| formula | system | functional | remark | quadrupole coupling C_Q of ⁶⁷Zn [MHz] |
|---|---|---|---|---|
| amorphous phase of InGaZnO4 (270 K/ps quench) | Zn atom (bonded to 4 O at 1.90 to 2.07 Å), pristine structure from quench run 1 | LAK on r2SCAN geometries | such values missed their lab check; a learned potential made the glass | -24.8 |